First-principles data

According to r2SCAN+rVV10, NiC6N2H4Br2 (Pmc21) has a shortest C–H bond length of 1.08 Å, a shortest C–N bond length of 1.15 Å, a dNN(C–C) of 1.38 Å, a shortest Ni–N bond length of 1.97 Å and a shortest Ni–Br bond length of 2.56 Å.
At the r2SCAN+rVV10 level, AcSI (R-3m) shows a shortest Ac–S bond length of 2.93 Å and a shortest Ac–I bond length of 3.47 Å.
According to DFT (r2SCAN), Sr2NBr (R-3m) has a shortest Sr–N bond length of 2.63 Å and a shortest Sr–Br bond length of 3.26 Å.
At the r2SCAN+rVV10 level, GeSeS (Pmm2) shows a shortest Ge–S bond length of 2.25 Å and a shortest Ge–Se bond length of 2.36 Å.
According to r2SCAN+U, K2Co(H2P2O7)2·2H2O (P-1) has a shortest H–O bond length of 0.98 Å, a shortest P–O bond length of 1.50 Å, a shortest Co–O bond length of 2.09 Å and a shortest K–O bond length of 2.76 Å.
At the DFT (r2SCAN) level, SrN6 (Fddd) shows a dNN(N–N) of 1.17 Å and a shortest Sr–N bond length of 2.68 Å.
According to r2SCAN+U, La2MnTiO6 (P21/c) has a shortest Ti–O bond length of 1.96 Å, a shortest Mn–O bond length of 2.15 Å and a shortest La–O bond length of 2.39 Å.
At the r2SCAN+U level, W2O8P (P2_12_12_1) shows a shortest P–O bond length of 1.52 Å and a shortest W–O bond length of 1.82 Å.
According to DFT (r2SCAN), BiY3Li4Se8 (R-3m) has a shortest Li–Se bond length of 2.82 Å, a shortest Y–Se bond length of 2.87 Å and a shortest Bi–Se bond length of 2.91 Å.
At the DFT (r2SCAN) level, CuAgS (Pnma) shows a shortest Cu–S bond length of 2.24 Å and a shortest Ag–S bond length of 2.49 Å.
According to DFT (r2SCAN), PuOF (P4/nmm) has a shortest Pu–O bond length of 2.34 Å and a shortest Pu–F bond length of 2.57 Å.
According to DFT (r2SCAN), BaMgO2 (P3121) has a shortest Mg–O bond length of 1.94 Å and a shortest Ba–O bond length of 2.69 Å.
At the r2SCAN+U level, perovskite TiMnO3 shows a shortest Ti–O bond length of 1.96 Å and a shortest Mn–O bond length of 2.12 Å.
At the DFT (r2SCAN) level, ThCu2P2 (P-3m1) shows a shortest Cu–P bond length of 2.38 Å and a shortest Th–P bond length of 2.90 Å.
At the r2SCAN+U level, Y2ZnMnO6 (P21/c) shows a shortest Mn–O bond length of 1.90 Å, a shortest Zn–O bond length of 2.05 Å and a shortest Y–O bond length of 2.24 Å.
At the DFT (r2SCAN) level, c-Na3PSe4 shows a shortest P–Se bond length of 2.22 Å and a shortest Na–Se bond length of 2.98 Å.
According to DFT (r2SCAN), cubic spinel Zn2GeO4 (Fd-3m) has a shortest Ge–O bond length of 1.78 Å and a shortest Zn–O bond length of 2.09 Å.
At the r2SCAN+U level, V3Si2O8 (Pc) shows a shortest Si–O bond length of 1.62 Å and a shortest V–O bond length of 1.96 Å.
According to r2SCAN+rVV10, InTeS (P2_1/c) has a shortest In–S bond length of 2.53 Å and a shortest In–Te bond length of 2.73 Å.
At the r2SCAN+rVV10 level, CdCu2GeTe3Se (Cm) shows a shortest Cu–Se bond length of 2.40 Å, a shortest Ge–Se bond length of 2.43 Å, a shortest Cu–Te bond length of 2.55 Å and a shortest Cd–Se bond length of 2.67 Å.
At the DFT (r2SCAN) level, ZnCa2PN (P2_1/m) shows a shortest Zn–N bond length of 1.91 Å, a shortest Ca–N bond length of 2.32 Å and a shortest Zn–P bond length of 2.32 Å.
At the DFT (r2SCAN) level, K2Se2O7 (C2/c) shows a shortest Se–O bond length of 1.61 Å and a shortest K–O bond length of 2.73 Å.
According to DFT (r2SCAN), NbCu2SmSr2O8 (I4/mcm) has a shortest Cu–O bond length of 1.94 Å, a shortest Nb–O bond length of 1.95 Å, a shortest Sm–O bond length of 2.44 Å and a shortest Sr–O bond length of 2.72 Å.
According to r2SCAN+U, VGaO2 (C2/m) has a shortest V–O bond length of 1.99 Å and a shortest Ga–O bond length of 2.04 Å.
At the r2SCAN+U level, MnZn4O5 (P3m1) shows a shortest Zn–O bond length of 1.97 Å and a shortest Mn–O bond length of 2.02 Å.
At the r2SCAN+rVV10 level, HgAg2GeTe2Se2 (Fmm2) shows a shortest Ge–Se bond length of 2.40 Å, a shortest Ge–Te bond length of 2.60 Å, a shortest Ag–Se bond length of 2.61 Å and a shortest Hg–Se bond length of 2.79 Å.
At the DFT (r2SCAN) level, Pd4Mo (I4/m) shows a dNN(Pd–Pd) of 2.72 Å and a shortest Mo–Pd bond length of 2.73 Å.
According to r2SCAN+U, Ca2MnTiO6 (P21/c) has a shortest Mn–O bond length of 1.90 Å, a shortest Ti–O bond length of 1.95 Å and a shortest Ca–O bond length of 2.34 Å.
At the DFT (r2SCAN) level, FeCaOS (P6_3mc) shows a shortest Fe–O bond length of 1.86 Å, a shortest Ca–O bond length of 2.29 Å and a shortest Fe–S bond length of 2.35 Å.
At the DFT (r2SCAN) level, NiP (Cmc21) shows a shortest Ni–P bond length of 2.25 Å.
At the r2SCAN+U level, VTiO4 (I4_1md) shows a shortest V–O bond length of 1.89 Å and a shortest Ti–O bond length of 1.93 Å.
At the r2SCAN+U+rVV10 level, MoBr3 (P6_3/mcm) shows a shortest Mo–Br bond length of 2.62 Å.